Calculated properties

* S/Rh(111) with 4.0 S atoms nm⁻² adsorbed on the originally clean surface, 0.75 nm² cell: r2SCAN+rVV10 (remark: r2SCAN+rVV10's magnetism here may be an artefact) Q_Bader (mean, before modification) of surface Rh that ends up bonded to 1 added S -0.05 e, Q_Bader (mean, after modification) of surface Rh bonded to 1 added S 0.06 e, mean Rh–Rh back-bond length before modification, for back bonds that stay intact, surface Rh bonded to 1 of the added S 2.668 Å, final mean length of surviving Rh–Rh back bonds at surface Rh coordinated by 1 added S 2.692 Å
* amorphous phase of Zn2SiO4, reaction Zn-O + H2 → Zn-H + H-O of one molecule with one Zn-O bond, at one 1.94 Å bond picked as typical, with the attacked Zn bonded to 4 O, and the leaving O to 1 Si and 2 Zn at angles of 101° and 134° to the bond: rev-vdW-DF2 on r2SCAN+rVV10 geometries (remark: the same calculation in r2SCAN+rVV10 missed its lab check on reaction energies; a learned potential made the glass; other bonds change too; the search is unsure in glasses with a metal; reducing the cations instead may be far more favourable) E(product) − E(empty glass) − E(free molecule) 1.52 eV
* polar orthorhombic (Pca21) HfO2 with Y on 12.5% of the cation sites and Mo on 6.25% of the cation sites, stress-free, one quasi-random Hf26Y4Mo2O64 cell: r2SCAN+rVV10 average clamped static dielectric constant 22.9, κ along the long axis a (static, fixed strain) 19.1, constant-strain static dielectric constant, b-axis component 25.3, ε_33^S (static, polar axis c) 24.2
* aluminum arsenide (AlAs), V_As–H_i center, charge -2: DFT-r2SCAN (remark: such values missed their lab check, which had only other elements; one k-point can split like atoms by about 0.3 eV) Al 2p binding energy shift relative to defect-free bulk in the initial-state approximation (single atom 0.6 Å from the defect centre) -0.96 eV, initial-state E_B(defective) − E_B(pristine) for Al 2p, averaged over 2 atoms 2.7 Å from the defect center -1.23 eV, Al 2p binding energy shift relative to defect-free bulk in the initial-state approximation (single atom 2.9 Å from the defect centre) -0.71 eV, initial-state E_B(defective) − E_B(pristine) for Al 2p, averaged over 2 atoms 4.1 Å from the defect center -0.65 eV, Al 2p binding energy shift relative to defect-free bulk in the initial-state approximation (single atom 5.1 Å from the defect centre) -0.47 eV